DFT results

mBEEF run on Pt3PdNb6Ta6 (R3) (remark: doubtful: it includes the strain energy of another functional's geometry) finished: energy of mixing from Ta3Nb3Pt2 and Ta3Nb3Pd2 in the R32 structure = -0.242 meV/atom